tetragonal Ca₆HfSe₆S₂ (I4/mmm) by LAK (remark: doubtful: it includes the strain energy of another functional's geometry) -> excess enthalpy over a mechanical mixture of Fm3̄m Ca₆HfS₈ and Fm3̄m Ca₆HfSe₈ 10.31 meV/atom